Calculations on the HF-induced splitting of the Si–N bond in a water-solvated silicon nitride cluster (Si(NH2)3-NH2) (4 further explicit waters, etchant at 1 mol/L, associative path) with ωB97M-V/SMD//B3LYP-D4 (remark: this method missed its lab check) yield an Eel(reactant complex) − Eel(separated reactants) of -70.8 kJ/mol, a ΔE_elec of TS1 (Si-F formation) vs. separated reactants of -58.9 kJ/mol, an electronic energy of the intermediate (IM, adduct) relative to the separated-reactant asymptote of -122.3 kJ/mol, an Eel(TS2, Si–N cleavage) − Eel(separated reactants) of -88.5 kJ/mol and an E_elec(PC) rel. to isolated reactants of -166.7 kJ/mol. With r2SCAN on HSE06 geometries, we obtain for copper substituting for lanthanum in hexagonal lanthanum oxide (charge +1, spin 1/2, about C1 symmetry, nucleus: La with 7 O at 2.33 to 2.81 Å, 2.81 Å from the atom with the most spin) (remark: a lower, rearranged state exists; the isotropic part lacks core polarization) an isotropic HFCC for lanthanum-139 of -15.1 MHz and a ¹³⁹La dipolar hyperfine term A_dip (A∥ = A_iso + 2A_dip) of -0.77 MHz. Calculations on tin substituting for carbon in 3C-silicon carbide [F-43m] (charge +3, 3 unpaired electrons, no free-carrier scattering, 1e20 defects/cm³) with PBEsol (partly with r2SCAN force constants) + T-matrix and Boltzmann transport (remark: the same calculation in r2SCAN missed its lab check on dopants that give free carriers; leaves out scattering by the defect's spin or reorientation; may not be converged in the phonon mesh; from a small supercell, whose images affect the defect strongly) yield a lattice thermal conductivity κL at 300 K in the mass-only approximation for defect scattering of 180 W m-1 K-1. With HSE06 on r2SCAN geometries, we obtain for an In atom (bonded to 5 O; to 6 O without the defect; 2.34 Å from the defect) at an O vacancy (charge +2; the missing O was bonded to 2 In and 2 Zn; nearest metals Zn at 2.1 Å, In at 2.3 Å, Zn at 2.5 Å, In at 3.0 Å and In at 3.6 Å) in amorphous indium-zinc oxide (1:1 In:Zn) (remark: such values missed their lab check, which had only other elements; a learned potential made the glass; includes a lasting rearrangement of the glass) a ¹¹⁵In nuclear quadrupole coupling constant (C_Q) of 312 MHz. With CCSD(T)//ωB97X-D3(BJ), we obtain for (SiCl3)2O → SiCl3OSiCl2 + Cl (gas phase) (parent molecule: hexachlorodisiloxane) (remark: not checked against measurements) a ΔE_diss(0 K) of 4.82 eV. Calculations on GaAlAs2 (P-4m2) containing 1.4×10²¹ Si atoms/cm³ in place of 6.25% of the As atoms (ordered alloy, periodic array of neutral dopants, at the undoped r2SCAN lattice) with r2SCAN (remark: the same calculation in HSE06 missed its lab check) yield an effect of spin-orbit interaction on the optical effective mass m*_opt (pure host, rigid bands, equal hole count) of 19 %. Calculations on magnesium substituting for boron in zinc blende boron nitride (charge +1, spin 1, about C3v symmetry, nucleus: B with 4 N at 1.56 to 1.57 Å, 2.77 Å from the atom with the most spin, mean of 3 alike) with r2SCAN on HSE06 geometries (remark: probably depends on the cell's size) yield an e²qQ/h for ¹¹B of -0.08 MHz and a spin-up minus spin-down electron count in the atom's Voronoi cell of -0.003 electrons. Calculations on the reaction O-Zr(NMe2)3* + H2O → O-Zr(NMe2)2(OH)* + HNMe2 (co-reactant's ligand exchange; following O-H* + Zr(NMe2)4 → O-Zr(NMe2)3* + HNMe2; the grafted Zr is bonded to two O and one OH of the surface) on hydroxylated monoclinic ZrO2(001), with 7.5 bridging OH per nm² (1.07 nm² cell) with rev-vdW-DF2//r2SCAN+rVV10 (remark: r2SCAN+rVV10 missed its lab check on barriers; a higher saddle may lie on the way; a lower path may exist; the barrier may be largely the molecule's release from another site; the path ends above the lowest product, and the step's own rise may be far lower) yield an overall ΔE‡ including the desorption step (greatest rise from any state to any that follows it) of 0.87 eV.